DFT results

formula  symmetry  functional  E_f [eV atom⁻¹]
Tl3La3HfS8  R-3m  r²SCAN+rVV10  -1.73
KNa2HgF8  P2/m  DFT (r2SCAN)  -1.95
Na4ZnFeO6  C2  r²SCAN+U  -1.48
Y2Sc4Au3C3  C2/c  DFT (r2SCAN)  -0.71
BaMgAl2Si  Imm2  DFT (r2SCAN)  -0.29
Y2Pd3Al9  C2/c  DFT (r2SCAN)  -0.72
Cs3Pb2SnCl9  P-3m1  r²SCAN+rVV10  -1.77
CaLa2Rh2  P4/mbm  DFT (r2SCAN)  -0.58
Zr8Al2C3N3  P-3m1  DFT (r2SCAN)  -1.23
Ba2Pd5Ag5  Pmmm  DFT (r2SCAN)  -0.36
Ca2CuZn  P4/mmm  DFT (r2SCAN)  -0.09
RbCeS2Cl  P21/m  r²SCAN+rVV10  -2.04